{"compound": "TiAl3", "space_group": "No. 166", "system": "neutral vacant titanium site, cell size N_atoms = 36", "method": "hybrid DFT (HSE06)", "electronic DOS in a window of about ±0.4 eV centered on the Fermi energy [states/eV per atom]": 0.377}
{"compound": "ScIn2Ga2N5", "space_group": "No. 160", "system": "neutral fluorine interstitial, 30-atom cell, μi = μi(pure element)", "method": "DFT-PBEsol", "E_form [eV]": -0.3}